When a substitutional titanium atom (Ti_{Si}) in c-silicon is calculated with HSE06 (remark: this method missed its lab check), the upper limit of the stable charge-state range is 0.00 e and the minimum stable charge q_min is -1 e.
When a surface In atom (bonded to 5 O, and to Cl of the adsorbate; 1.3 Å below the adsorbate-free surface's top heavy atom) beside reacted HfCl4 (split into Cl3Hf (on In and O) and Cl (on In)) on bixbyite (Ia-3) In₂O₃ with a hydroxylated (111) face carrying bridging OH at an areal density of 3.4 nm⁻² (adsorbate coverage of 0.56 per nm²) is calculated with r2SCAN ΔSCF on r2SCAN+rVV10 geometries (remark: its lab check passed, but had no case like this; other products may be lower), the In 3d5/2 BE shift from the substrate signal is 0.48 eV, the In 3d5/2 BE shift from the substrate line (initial-state part only) is 0.48 eV and the relaxation contribution to the In 3d5/2 chemical shift with respect to the substrate peak is 0.00 eV.
When a magnesium–vacancy defect pair (Mg_{Hf}–V_{O}) in ordered Hf₀.₅Zr₀.₅O₂ (Pc) (O site, 2 Hf + 1 Zr neighbours at a mean 2.11 Å, net moment 0 μB at charge 0 and 1 μB at charge -1) is calculated with r2SCAN + one-dimensional multiphonon theory with HSE06 coupling (remark: near or past the s-wave limit, so it only shows fast capture; such values missed their lab check badly, and real capture can be far faster), the electron capture cross section by direct multiphonon emission at 300 K for the defect in charge state 0 is 3.1e-14 cm².
We ran r2SCAN with semicore states on an O atom (bonded to 1 Ga and 3 Zn at 1.89 to 2.23 Å) in a-GaZnO (Ga:Zn = 1:5) (undefected host, quenched structure no. 3) (remark: such values missed their lab check; a learned potential made the glass) and found that its ¹⁷O quadrupole coupling constant (C_Q) is 2.67 MHz.